Formula & Space group & Functional & Result \\
\hline
hexagonal As1 Te3 Zr3 & P63/m, No. 176 & r2SCAN+rVV10 & ħω_p (largest principal component) 2.65 eV; plasma frequency anisotropy ω_p,max/ω_p,min 1.81 \\
tetragonal Li1 Na2 O4 P1 & I-4, No. 82 & HSE06 & theoretical band gap E_g 6.67 eV \\
AgNbO3 & C2/m & r2SCAN, of the electrons alone, at long wavelengths & refraction index 2.171; birefringence δ 0.211 \\
tetragonal Ba2 Rb1 S5 Sb1 & I4/mcm, No. 140 & r²SCAN & net magnetic moment μ 0.00 μB/atom \\